compound & symmetry & theory & remark & relative energy E$_{rel}$ (reference: P$\bar{6}$m2 ordering) [meV per atom] \\
\hline
HfNbCS & P3m1 & rev-vdW-DF2 & doubtful: it includes the strain energy of another functional's geometry & 6.420 \\
hexagonal Ni$_{3}$In$_{2}$Bi & #194 & OFR2 & doubtful: it includes the strain energy of another functional's geometry & 7.674 \\
orthorhombic ordered Zr$_{2}$Al$_{0.5}$In$_{0.5}$ & #51 & HSE12s & doubtful: it includes the strain energy of another functional's geometry & -0.868 \\
hexagonal Na$_{2}$TaVS$_{4}$ & #189 & r2SCANh & doubtful: it includes the strain energy of another functional's geometry & -7.031 \\